DFT results

| formula | case | functional | remark | Morse-estimated fundamental ν_01 [cm^-1] |
|---|---|---|---|---|
| hydroxylated α-cristobalite SiO₂(101) (single silanols, 4.9 OH/nm²) | band of the O-H stretch of weakly hydrogen-bonded OH bonded to Hf and Si (one mode per cell) at the reacting site after the step Ge-O-H* + Hf(NMe2)4 → Ge-O-Hf(NMe2)3* + HNMe2 (earlier: GeCl4 binds at O-H and loses Cl as HCl, then H2O replaces the grafted group's Cl with OH, releasing HCl (three times)), 1.6 nm² cell | r2SCAN+rVV10 | such values missed their lab check in r2SCAN+rVV10; the product may have lower forms; rough for a hydrogen-bonded group | 3463 |